Computed values

PBE+D3(BJ) run on Mo4S5Se3 in P3m1, neutral Se vacancy (site 2 of 3), 36-atom cell, from the pure elements finished: formation energy E_f = 2.73 eV
PBE+D3(BJ) run on hexagonal VMoS2Se2 in P-6m2, neutral Se vacancy (Vac_Se), 24-atom supercell finished: avg. 1NN radial relaxation around the defect (+ outward, − inward) = 0.211 Å, displacement d_max of the most displaced host atom = 0.475 Å
PW91 run on anhydrite-type NaO4Cl (001) surface, film 14.2 angstroms in thickness finished: electron affinity = 1.70 eV
DFT-LDA run on Cs2ClBr in P4/mmm, neutral Cs vacancy, 32-atom cell (remark: doubtful: the moment doesn't fit the electron count, so bands are partly filled on this k-mesh) finished: calculated widest gap in the density of states around EF = 4.436 eV, calculated ε(lowest unoccupied) − ε(highest occupied) = 0.000 eV